First-principles data

Compound, Space group, Theory, Remark, Relative total energy (P-6m2 phase taken as zero) [meV per atom]
2H-tantalum(IV) sulfide, -, MACE-MPA-0 (machine-learned potential), doubtful: it includes the strain energy of another functional's geometry, 6.16
ScAuGa, P-62m, TM, doubtful: it includes the strain energy of another functional's geometry, -8.66